First-principles data

[GGA-PBE] Sc5AlN6 (space group C2/m), +1% uniaxial strain along [100]: ΔE vs. the undeformed cell = 1.168 meV atom⁻¹, axial stress under uniaxial loading (tensile positive) = 3.371 GPa
[LDA] half-Heusler CoNbSb, +0.8% isotropic strain within the (001) plane: average Fermi velocity = 2.099 10⁵ m/s, ΔE vs. the undeformed cell = 2.262 meV atom⁻¹, average in-plane stress (σ_xx + σ_yy)/2 (tensile > 0) = 2.570 GPa
[GFN1-xTB (tight binding)] AsIn2P (space group P-4m2), sheared by +3.6% between the [110] and [001] axes (remark: without LO-TO splitting): highest Γ-point phonon frequency = 330 cm^-1
[AM05] AlAs3Ga3Sb (space group Cm): theoretical lowest direct bandgap = 0.354 eV
[HSE06@PBE] As2Se3, two-dimensional structure, +1.6% in-plane biaxial strain: ionization energy = 5.72 eV
[LDA] Ge2ZrTiO6 (space group P4/mmm), at 4 GPa: average volume per atom = 12.0 Å3/atom
[rev-vdW-DF2] AsI3 (space group R-3): conduction-band effective mass = 0.46 m₀
[GGA-PBEsol] O5SnW (space group Pmc2_1), ε_[001] = -2%, uniaxial (remark: doubtful: two programs disagree under PBEsol): hole effective mass (harmonic mean over directions) = 4.085 m₀